DFT results

- Cu₂HgIn₂S₅ [Cm], (010) facet, 3.9 Å thick: DFT-HSE06 ionization potential (IP) 5.64 eV